rutile TiO2 [#136], point defect Pd_Ti, charge +1, spin 1/2, about C1 symmetry, nucleus: Ti with 6 O at 1.89 to 2.04 Å, 4.57 Å from the atom with the most spin; DFT-HSE06 (remark: hardly checked against measurements for such a metal; a lower, rearranged state exists); principal ⁴⁷Ti hyperfine value (smallest in size) -0.23 MHz; principal ⁴⁷Ti hyperfine value (middle in size) -0.23 MHz; principal ⁴⁷Ti hyperfine value (largest in size) -0.64 MHz; core-polarization part of the isotropic ⁴⁷Ti hyperfine coupling -0.03 MHz